{"compound": "V2InCs3Cl9", "space_group": "#12", "method": "r²SCAN+U+rVV10", "net magnetic moment μ [μB/atom]": 0.00}
{"compound": "Cu2LuLiF8", "space_group": "#97", "method": "r²SCAN+U", "net magnetic moment μ [μB/atom]": 0.00}